First-principles data

Crystal	Functional	Remark	Dissociation energy at 0 K [eV]
CO elimination from gaseous W(CO)(N$_{2}$)⁺ yielding W(N$_{2}$)⁺	ωB97M-V//ωB97X-D3(BJ)	not checked against measurements	1.70
dissociation of MoO$_{2}$F$_{2}$⁻ into MoOF$_{2}$ and O⁻ in the gas phase	ωB97M-V//ωB97X-D3(BJ)	not checked against measurements; unsure, as CCSD(T) disagrees	6.79